LAK on r2SCAN geometries gives a Ga atom (bonded to 5 O; 3.71 Å from the defect) at interstitial H (charge +1; as a hydroxyl; nearest metals In at 2.6 Å, Zn at 2.6 Å, Ga at 2.7 Å, In at 2.8 Å and Zn at 2.8 Å) in a-InGaZnO4 (low density, 5.24 g/cc) (remark: such values missed their lab check; a learned potential made the glass) a nuclear quadrupole coupling constant C_Q of ⁷¹Ga of 9.6 MHz.

HSE06 on r2SCAN geometries predicts that a Ga atom (bonded to 4 O at 1.82 to 1.91 Å) in amorphous In-Ga-Zn oxide (In:Ga:Zn = 1:3:2) (defect-free, quenched sample 3) (remark: such values missed their lab check; a learned potential made the glass; the sign means little, as η is near 1) has a nuclear quadrupole coupling constant C_Q of ⁷¹Ga of 19.9 MHz.

r²SCAN gives a Ga atom (bonded to 4 O; 1.57 Å from the defect) at an O vacancy holding one H (charge -1; as H on metal; the missing O was bonded to 3 Ga; nearest metals Ga at 1.3 Å, Ga at 1.6 Å, Ga at 2.6 Å, Ga at 3.5 Å and Ga at 3.5 Å) in amorphous Ga2O3 (remark: such values missed their lab check; a learned potential made the glass; metals trap two of the electrons, and in HSE06 such forms are almost never as stable as charge +1) a nuclear quadrupole coupling constant C_Q of ⁷¹Ga of 22.3 MHz and an asymmetry parameter η of the electric field gradient tensor of 0.37.